DFT results

We ran MACE-MPA-0 (machine-learned potential) on tetragonal SnTiSr2O6 (space group P4/mmm) (ε_[100] = +0.5%, uniaxial) and found that its strain-induced change in total energy is 0.236 meV/atom and its σ_uniaxial (tensile > 0) is 1.151 GPa.